DFT results

When the reaction Ru(PhEt)(Et-chd·H)* + H2 → RuH(PhEt)* + Et-chd·H2 on methylated amorphous SiO2 (a model of SiOCH), with 2.8 Si-CH3 and 1.4 OH per nm², carrying the product of O-H* + Ru(PhEt)(Et-chd) → O-Ru(PhEt)(Et-chd·H)* (1.45 nm² supercell, gas pressure 10 Pa) is calculated with transition-state theory on ωB97M-V//r2SCAN+rVV10 (remark: not checked against measurements; a higher saddle may lie on the way; a lower path may exist; an unconfirmed saddle; its electronic state is in doubt; one patch of a glass that a learned potential made; the slab may have a lower form; with estimated vibrations), the log10 of the rate constant of the reaction from the adsorbed state in s⁻¹ (250 °C) is -4.2.